Computed values

crystal, theory, result
the insertion of Al(SiH3) into H3Si-AsH2, CCSD(T) at the basis limit, binding energy of the complex 34.94 kJ/mol; insertion barrier 27.37 kJ/mol; reaction energy -159.41 kJ/mol
"Ga for Si in plane 3 (site 1, with 4 Si as neighbours) at a contact of amorphous Ti0.50Si0.50 on Si, sample 17", "r²SCAN (VASP, relaxed)", segregation energy from the bulk -0.429 eV; shift of the electron barrier 0.415 eV; volume added by the dopant -0.212 Å³
surface oxygen on a monolayer Pt film on Ir(111) after 30 × 10⁻⁶ Torr·s of O₂ at 400 K, the mean of r²SCAN and BEEF-vdW, adsorption energy of the last O atoms -0.636 eV; mean O adsorption energy -0.567 eV
Ru(101̄1) GB with O_Ru at the compressed site, PET-MAD (a learned potential), segregation energy per defect -1.16 eV; excess volume 0.687 Å